DFT results

compound  symmetry  case  method  remark  result
Al2CuMg  -  slab model of the (001) surface, thickness ~14 Å, Cd replacing the outermost Al atoms  DFT-PBEsol  -  DOS within ~0.2 eV of EF 0.401 states/eV per atom
monoclinic Co4Fe(100) surface  C2/m  10.7 Å thick film  DFT-PBEsol  -  DOS within ~0.2 eV of EF 1.006 states/eV per atom; near-EF spin polarization -63.61 %; highest spin moment of any atom 2.601 μB
CrSi2  I4/mmm  (110) surface, 13.1 Å film  PW91  doubtful  DOS within ~0.2 eV of EF 0.548 states/eV per atom
LaScSi  I4/mmm  -  DFT-PBE  -  DOS within ~0.2 eV of EF 1.284 states/eV per atom
hexagonal LaLu  P-6m2  -  DFT-r2SCAN  -  DOS within ~0.2 eV of EF 1.727 states/eV per atom; average vF 2.787 10⁵ m/s
monoclinic ordered Hf0.5Zr0.5S1.5Te0.5  Cm  free-standing 2D crystal, 1-layer slab  PBE+D3(BJ)  doubtful  DOS within ~0.2 eV of EF 0.117 states/eV per atom
orthorhombic CuS  Cmcm  (001) surface, 13.7 Å film  DFT-PBEsol  -  DOS within ~0.2 eV of EF 0.226 states/eV per atom
trigonal N3Sc2V(10-10) surface  P-3m1  10.5 Å thick film  DFT (LDA)  -  DOS within ~0.2 eV of EF 0.396 states/eV per atom
gold  -  slab model of the (001) surface, thickness ~12 Å, Ta replacing the outermost Au atoms  DFT-PBE  -  DOS within ~0.2 eV of EF 1.233 states/eV per atom
rhombohedral C2TiW(11-20) surface  R-3m  9.1 Å thick film  DFT-PBEsol  -  DOS within ~0.2 eV of EF 0.368 states/eV per atom
hexagonal PtTe(10-10) surface  P63/mmc  18.3 Å thick film  DFT-r2SCAN  -  DOS within ~0.2 eV of EF 0.503 states/eV per atom
cubic elemental silver(111) surface  Fm-3m  11.7 Å thick film  DFT-PBE  -  DOS within ~0.2 eV of EF 0.277 states/eV per atom
In2PSb  R3m  -  PW91  doubtful  DOS within ~0.2 eV of EF 0.056 states/eV per atom
lanthanum  -  slab model of the (0001) surface, thickness ~9 Å, Ca replacing the outermost La atoms  LDA (VWN)  doubtful: the average over energy may be far from the value at the Fermi level itself, and can even change the other way  DOS within ~0.2 eV of EF 2.454 states/eV per atom
Hf3CN2  Immm  (001) surface, 4.8 Å film  DFT (LDA)  -  DOS within ~0.2 eV of EF 0.472 states/eV per atom
monoclinic FeNi(001) surface  P2/m  22.6 Å thick film  DFT-PBE  -  DOS within ~0.2 eV of EF 0.870 states/eV per atom; near-EF spin polarization -62.46 %; highest spin moment of any atom 2.810 μB
D023 hafnium trialuminide  I4/mmm  -  DFT-r2SCAN  -  DOS within ~0.2 eV of EF 0.265 states/eV per atom
tetragonal Li2Sn5(100) surface  P4/mbm  10.2 Å thick film  DFT-r2SCAN  -  DOS within ~0.2 eV of EF 0.403 states/eV per atom
tetragonal Te4Ti5(001) surface  I4/m  7.4 Å thick film  DFT-PBE  -  DOS within ~0.2 eV of EF 1.418 states/eV per atom
monoclinic GaSbSe2Te  Cm  -  PBE+D3(BJ)  doubtful  DOS within ~0.2 eV of EF 0.184 states/eV per atom
cubic ruthenium oxide(110) surface  Pa-3  5.1 Å thick film  DFT-r2SCAN  -  DOS within ~0.2 eV of EF 0.560 states/eV per atom
orthorhombic CGe2Si2Sn  Imm2  -  DFT-PBE  -  DOS within ~0.2 eV of EF 0.018 states/eV per atom
C49 titanium disilicide(001) surface  -  8.9 Å thick film  DFT-PBEsol  doubtful  DOS within ~0.2 eV of EF 0.356 states/eV per atom
monoclinic GeNiPtSi(100) surface  P21  14.6 Å thick film  AM05  -  DOS within ~0.2 eV of EF 0.445 states/eV per atom
monoclinic ordered TiSi0.5Ge0.5  C2/m  -  DFT-PBE  -  DOS within ~0.2 eV of EF 0.561 states/eV per atom; average vF 3.220 10⁵ m/s
iron  -  slab model of the (0001) surface, approximately 10 Å thick  DFT-PBEsol  doubtful  DOS within ~0.2 eV of EF 1.676 states/eV per atom
face-centered cubic metallic rhodium(110) surface  -  8.0 Å thick film  DFT-PBEsol  -  DOS within ~0.2 eV of EF 1.604 states/eV per atom
hexagonal indium(10-10) surface  P63/mmc  8.6 Å thick film  DFT-r2SCAN  -  DOS within ~0.2 eV of EF 0.493 states/eV per atom
PtNiSi2  -  (010) film, about 12 Å thick (on the ordered crystal's own axes), with Ir for the outermost Pt  DFT-r2SCAN  -  DOS within ~0.2 eV of EF 0.343 states/eV per atom
trigonal NiPtRu2(11-20) surface  P3m1  5.4 Å thick film  DFT (LDA)  -  DOS within ~0.2 eV of EF 1.516 states/eV per atom
hexagonal BaTl2  P63/mmc  -  vdW-DF-C09  doubtful  DOS within ~0.2 eV of EF 0.178 states/eV per atom
hexagonal Si2TaTi(11-20) surface  P-6m2  7.3 Å thick film  MS2  -  DOS within ~0.2 eV of EF 0.704 states/eV per atom